Computed values

Compound & Symmetry & Theory & Remark & ΔH$_{f}$ [eV per atom] \\
\hline
Ga$_{3}$NAs$_{2}$ & P3m1, trigonal & DFT-PBEsol & - & -0.12 \\
NbRu$_{5}$Al$_{4}$ intermetallic & P4/mmm, tetragonal & TM & doubtful: it includes the strain energy of another functional's geometry & -0.61 \\
Ta$_{4}$Nb$_{3}$ intermetallic & P6/mmm, hexagonal & TPSS & doubtful: it includes the strain energy of another functional's geometry & 0.18 \\
Sc$_{3}$CuPt intermetallic & P2/m, monoclinic & DFT (LDA) & doubtful: it includes the strain energy of another functional's geometry & -0.55 \\
GaSCl & P3m1, trigonal & PET-MAD-S 1.6+D3(BJ) (machine-learned potential) & - & -1.13 \\
hafnium tin selenide (Hf$_{2}$SnSe$_{6}$) & P$\bar{3}$1m, trigonal & PET-OMat-S+D3(BJ) (machine-learned potential) & - & -0.96 \\
W$_{2}$Ru intermetallic & I4/mmm, tetragonal & RPA@r2SCAN & - & 0.27 \\
ErAuCu$_{4}$ intermetallic & F$\bar{4}$3m, cubic & DFT-r2SCAN & - & -0.40 \\
Hf4CN & Cmmm & optB88-vdW & doubtful: it includes the strain energy of another functional's geometry & -1.10 \\
IrCo$_{3}$Ni intermetallic & Imm2, orthorhombic & DFT-HSE06 & doubtful: it includes the strain energy of another functional's geometry & -0.01 \\
SrCaSn2O6 & P4/mmm & SCAN+rVV10 & - & -2.47 \\
NbMnSe5 & P21/m & rVV10 & not the ground state & -0.53 \\
ordered Fe$_{2}$Ga$_{0.5}$Al$_{0.5}$N & P$\bar{6}$m2, hexagonal & RPA@PBEsol & doubtful: it includes the strain energy of another functional's geometry & 0.02 \\
LiZr$_{4}$In intermetallic & Cmmm, orthorhombic & DFT-PBEsol & - & -0.12 \\
manganese rhodium gold antimonide (Mn$_{2}$RhAuSb$_{2}$) & P$\bar{4}$m2, tetragonal & DFT-HSE06 & doubtful: it includes the strain energy of another functional's geometry & -0.47 \\
yttrium lutetium gallium oxide (Y$_{6}$LuGaO) & F$\bar{4}$3m, cubic & DFT-PBEsol & - & -0.73 \\
strontium copper gallium germanide (Sr$_{2}$Cu$_{2}$GaGe$_{3}$) & Amm2, orthorhombic & DFT-r2SCAN & - & -0.44 \\
ordered ZrS$_{0.5}$Se$_{1.25}$Te$_{0.25}$ & P3m1, trigonal & DFT (LDA) & - & -1.39 \\
D022 NbAl3 & I4/mmm & TM & - & -0.44 \\
ordered Ca$_{0.5}$Sr$_{0.5}$ZnSn & P$\bar{3}$m1, trigonal & vdW-DF3-opt2 & doubtful: it includes the strain energy of another functional's geometry & -0.57 \\
In$_{4}$Sb$_{3}$Se & Pmm2, orthorhombic & AM05 & doubtful: it includes the strain energy of another functional's geometry & -0.08 \\
TiSn$_{3}$S$_{7}$Se & R3m, rhombohedral & DFT-r2SCAN & - & -0.69 \\
Ca$_{6}$SbP$_{5}$ & P31m, trigonal & r2SCAN+D3(BJ) & doubtful: it includes the strain energy of another functional's geometry & -1.23 \\
Co4Cu3 & I4/mmm & DFT (LDA) & doubtful: it includes the strain energy of another functional's geometry & 0.14 \\